Q: What does transition-state theory on ωB97M-V//r2SCAN+rVV10 give for the reaction O-H* + Ni(EtCp)2 → O-Ni(EtCp)* + EtCpH (first ligand exchange) on SiO$_2$(101) surface (α-cristobalite) bearing 4.9 OH/nm² as single silanols (surface supercell of 1.63 nm²) (remark: r2SCAN+rVV10 missed its lab check on barriers; a higher saddle may lie on the way)?
A: The lg(k/s⁻¹), adsorbed state → TS, at 100 °C is -0.7, the lg(k/s⁻¹), adsorbed state → TS, at 200 °C is 2.0, the lg(k/s⁻¹), adsorbed state → TS, at 300 °C is 3.8 and the lg(k/s⁻¹), adsorbed state → TS, at 400 °C is 5.0.

Q: What does transition-state theory on RPBE//r2SCAN+rVV10 give for the etch step (*Si)2(*SiH)Si(OH) + HF(g) + HF(g) → (*Si)2SiF(OH) + *SiH2 + HF(g) (HF breaking the Si-Si dimer bond, with a second HF as the proton's relay) on Si(100)-(2×1) slab, one OH plus one H per dimer, every OH on the same row side (cell area 1.18 nm²) (remark: r2SCAN+rVV10 missed its lab check on barriers; a higher saddle may lie on the way; the surface is metastable, as it has a lower form)?
A: The log10 of the rate coefficient in s⁻¹ for crossing the activation barrier from the adsorbed state, 25 °C is -14.6, the log10 of the rate coefficient in s⁻¹ for crossing the activation barrier from the adsorbed state, 250 °C is -2.4 and the log10 of the rate coefficient in s⁻¹ for crossing the activation barrier from the adsorbed state, 600 °C is 4.1.

Task: estimate the transition-state theory on HSE06-D3(BJ)//r2SCAN+rVV10 with a ωB97M-V cluster correction result for the reaction Ta-N-H* + TaCl5 → Ta-N-TaCl4* + HCl (next cycle's ligand exchange; following N-H* + TaCl5 → N-TaCl4* + HCl and then N-TaCl4* + NH3 → N-TaCl3(NH2)* + HCl and then N-TaCl3(NH2)* + NH3 → N-TaCl2(NH2)2* + HCl and then N-TaCl2(NH2)2* + NH3 → N-TaCl(NH2)3* + HCl and then N-TaCl(NH2)3* + NH3 → N-Ta(NH2)4* + HCl; the grafted Ta is bonded to one NH of the surface) on β-Si$_3$N$_4$(0001) (NH$_2$: 6.0/nm², NH: 6.0/nm²) (simulation cell of area 1.50 nm²) (remark: r2SCAN+rVV10 missed its lab check on barriers; a lower path may exist; the products lie above the transition state; the saddle may be that of another motion).
Answer: log10(k$_f$/s⁻¹) at 100 °C starting from the adsorbed pre-reaction complex 6.5, log10(k$_f$/s⁻¹) at 200 °C starting from the adsorbed pre-reaction complex 8.0, log10(k$_f$/s⁻¹) at 300 °C starting from the adsorbed pre-reaction complex 8.9 and log10(k$_f$/s⁻¹) at 400 °C starting from the adsorbed pre-reaction complex 9.6

Task: estimate the transition-state theory on HSE06-D3(BJ)//r2SCAN+rVV10 with a ωB97M-V cluster correction result for the reaction F* + H* → HF(g) (recombinative desorption) at the two atoms of one dimer (Si-F and Ge-H) on 2×1-reconstructed Si(001) with all other surface sites terminated by Cl (simulation cell of area 2.36 nm²) (remark: r2SCAN+rVV10 missed its lab check on barriers; the products lie above the transition state).
Answer: log10 of the first-order rate constant for barrier crossing in 1/s at 400 °C -5.8, log10 of the first-order rate constant for barrier crossing in 1/s at 600 °C -1.4, log10 of the first-order rate constant for barrier crossing in 1/s at 800 °C 1.3 and log10 of the first-order rate constant for barrier crossing in 1/s at 1000 °C 3.2

Q: What does transition-state theory on r2SCAN+rVV10 give for the reaction O-H* + SiCl4 → O-SiCl3* + HCl (first ligand exchange) on Ge(100)-(2×1), OH + H on every dimer, non-alternating (all OH on the same side of the dimer row) (surface supercell of 1.28 nm²) (remark: this method missed its lab check on barriers)?
A: The lg(k/s⁻¹), adsorbed state → TS, at 300 °C is 10.0 and the lg(k/s⁻¹), adsorbed state → TS, at 400 °C is 10.5.